Simulation summary

formula & space group & system & method & result & experimental value \\
\hline
AlSb & F-43m & (110) surface, 11.0 Å film & hybrid DFT (HSE06) & CBM depth below vacuum 4.09 eV & electron affinity 3.65 eV (single crystal, (110) face, photoelectric threshold minus gap) \\
alpha-GaTe & - & 2D sheet, N = 2 layers & r2SCAN+D3(BJ) & mean nearest-neighbour distance 2.540 Å; vertical distance between the top and bottom atoms 12.99 Å; avg. interlayer spacing 7.602 Å & - \\